## amorphous SiO2 on amorphous InGaZnO4 (model 2), Si atom (bonded to 4 O at 1.60 to 1.65 Å; 0.5 Å into the amorphous SiO2 from the interface) in a stack
r2SCAN ΔSCF on HSE06 geometries results
remark: atoms' shifts narrowly missed their lab check; one small model of the interface; the frozen core made Si's shifts 12% too large in test molecules
Si 2p XPS peak shift towards higher binding energy from the average position inside the amorphous SiO2: -0.64 eV

## amorphous InGaZnO4 (cooled at 270 K/ps), Ga atom (with a share of the trapped electrons; neighbours O at 1.83, 1.86 and 1.89 Å; nearest metal In at 2.63 Å; 3.99 Å from the defect) at interstitial H (charge -1; as a hydroxyl; nearest metals Ga at 2.2 Å, Ga at 2.3 Å, Ga at 2.6 Å, Zn at 2.7 Å and Ga at 2.8 Å)
r2SCAN ΔSCF results
remark: not checked against measurements; a learned potential made the glass; metals trap two of the electrons, and in HSE06 such forms are almost never as stable as charge +1; includes a lasting rearrangement of the glass; without the cell's charged background, about 0.2 eV higher per unit of positive charge
ΔEB(Ga 2p) with respect to the pristine-film Ga average: -0.43 eV

## O3 adsorbed on TiN(111), with a full layer of NH in the places of the next N, coverage 1.08 per nm², intact
r2SCAN+rVV10 results
remark: an idealized termination; at best metastable, as a reacted form is lower in r2SCAN+rVV10; a bond of the surface opens
shortest bond from adsorbate O to surface Ti: 1.95 Å
maximum adsorption-induced O–O bond length change: 0.193 Å

## cleavage of the Si–C bond in SiF3-CH3, a molecular model of low-k organosilicate glass, by the HF2⁻ ion in water, 3 additional explicit H₂O, etchant at 1 mol L⁻¹, associative reaction path
LC-ωPBE-D3(BJ)/SMD//B3LYP-D4 results
remark: this method missed its lab check
activation free energy at 25 °C (largest rise from the reactants or any earlier minimum): 117.5 kJ mol⁻¹
log10(k_Eyring/s⁻¹) per bond at 25 °C with 1 mol/L etchant: -7.8

## loss of neutral PF3 from Rh(PF3)3⁻ to form Rh(PF3)2⁻ in the gas phase
ωB97M-V//ωB97X-D3(BJ) results
remark: not checked against measurements
energy of dissociation at 0 K: 2.00 eV

## interstitial Cu in amorphous W36Si14N50, largest-void insertion with ionic relaxation, mean of the per-site values
RPBE on r2SCAN geometries results
remark: the same calculation in r2SCAN missed its lab check; a learned potential made the glass; the glass settled further at some sites; single hops understate the barrier to diffusion
smallest single-jump activation barrier: 0.73 eV
saddle-point energy of the lowest-barrier hop relative to bulk Cu: 1.48 eV

## N2 on fluorinated m-HfO2(001) (7.6 bridging F/nm²), undissociated, 0.95 molecules/nm²
r2SCAN+rVV10 results
remark: not checked against measurements; one of several forms of this termination; the surface is metastable, as it has a lower form
binding energy to the surface (negative if bound): -0.41 eV

## GaSb in F-43m, S on Sb's site at the antiphase boundary on (110), charge +1
HSE06 on r2SCAN geometries (VASP) results
remark: not checked against measurements
segregation energy at the site closest to the fault plane (negative = bound): 0.364 eV
minimum segregation energy among sites near the fault, negative if attractive: -0.044 eV

## amorphous indium gallium zinc oxide with an atomic ratio of In:Ga:Zn = 2:1:1, Zn atom (bonded to 3 O; to 4 O without the defect; 1.62 Å from the defect) at an O vacancy (charge 0; the missing O was bonded to 1 Ga and 2 Zn; nearest metals Ga at 1.6 Å, Zn at 1.6 Å, Zn at 2.8 Å, Zn at 3.0 Å and Zn at 3.3 Å)
HSE06 on r2SCAN geometries results
remark: such values missed their lab check; a learned potential made the glass
⁶⁷Zn quadrupole coupling C_Q (eQV_zz/h): 17.2 MHz

## hydroxylated α-cristobalite SiO2(101) with 4.9 single silanols per nm², reaction O-Ru(C5H5)* + HCOOH → O-Ru(O2CH)* + CpH (co-reactant's ligand exchange; following O-H* + RuCp2 → O-Ru(C5H5)* + CpH; the grafted Ru is bonded to one O and one OH of the surface), 1.63 nm² simulation cell
RPBE//r2SCAN+rVV10 results
remark: not checked against measurements
E_ads before reaction (negative = bound): -0.44 eV

## aqueous cleavage of the Si-O bond of Si(CH3)3-OSi(OH)3 (a cluster model of a silylated oxide or low-k film) by water (helped by H2SO4), 1 M pre-complexed etchant, +3 explicit H2O, direct reaction, no adduct formed
r2SCAN-D4/SMD//B3LYP-D4 results
remark: this method missed its lab check
activation free energy at 25 °C (largest rise from the reactants or any earlier minimum): 90.2 kJ mol⁻¹
log10 of the per-bond transition state theory rate in s⁻¹ at 25 °C with 1 M preformed etchant complex: -3.0

## amorphous indium gallium zinc oxide with an atomic ratio of In:Ga:Zn = 2:3:1, Ga atom (neighbours O at 1.78, 1.85 and 1.90 Å; H at 1.59 Å; nearest metal In at 3.08 Å; 1.59 Å from the defect) at an O vacancy holding one H (charge -1; as H on metal; the missing O was bonded to 2 In and 1 Ga; nearest metals Ga at 1.8 Å, In at 2.2 Å, In at 2.2 Å, Ga at 3.4 Å and In at 3.5 Å)
r2SCAN ΔSCF results
remark: not checked against measurements; a learned potential made the glass; it may ionize in a larger cell; metals trap two of the electrons, and in HSE06 such forms are almost never as stable as charge +1; includes a lasting rearrangement of the glass; without the cell's charged background, about 0.2 eV higher per unit of positive charge
ΔEB(Ga 2p) with respect to the pristine-film Ga average: 0.34 eV